First-principles data

When Au at an interstitial site in zinc-blende ZnTe is calculated with r2SCAN+rVV10 (remark: this charge state isn't settled), the distance from the Au atom to its nearest neighbour, Zn (charge 0) is 2.61 Å and the distance from the Au atom to its nearest neighbour, Zn (charge -1) is 2.56 Å.